Simulation summary

1. CoCl₂(g) + (CH₃)₂NNH₂(g) → Co(CH₃N(CH₃)NH)Cl(g) + HCl(g): ωB97X-D3(BJ) r(Co–N) for the bond formed in the first product 1.81 Å, Mayer bond index for the Co-N bond formed in the first product 1.20, Hirshfeld charge of Co in the first product 0.35 e, H–Cl internuclear separation for the new bond in the second-listed product 1.28 Å, Mayer bond index for the H-Cl bond formed in the second product 0.99